Simulation summary

r²SCAN gives the bound vacancy–nitrogen pair in cubic tantalum in #229 (N next to 6 Ta) an energy quantum of the softest of the three localised nitrogen vibrations with the host held fixed of 58 meV, an energy quantum of the second-highest of the three localised nitrogen vibrations with the host held fixed of 60 meV and a highest vibrational mode energy ħω of N (host atoms fixed) of 85 meV.